Computed values

1. InGaZnO$_{4}$ (amorphous, low density, 5.53 g/cm³), O atom (bonded to 2 In and 1 Zn; 3.45 Å from the defect) at an O vacancy holding one H (charge -1; as H on metal; the missing O was bonded to 3 In and 1 Ga; nearest metals Zn at 1.4 Å, In at 1.8 Å, In at 2.3 Å, Ga at 3.0 Å and Ga at 3.5 Å): r²SCAN (remark: not checked against measurements; a learned potential made the glass; metals trap two of the electrons, and in HSE06 such forms are almost never as stable as charge +1; includes a lasting rearrangement of the glass; without the cell's charged background, about 0.2 eV higher per unit of positive charge; with the core hole its sign may differ) initial-state O 1s binding energy relative to the average for oxygen in the defect-free film -0.48 eV, initial-state O 1s core-level shift (CLS) from the same atom's binding energy in the pristine structure 0.02 eV